DFT-r2SCAN gives orthorhombic NiRu2Al3 (Cmmm, No. 65) a partial DOS of Ni 3d states at EF per eV and Ni atom of 0.18, a partial DOS of Ru 4d states at EF per eV and Ru atom of 0.34 and a partial DOS of Al 3p states at EF per eV and Al atom of 0.11.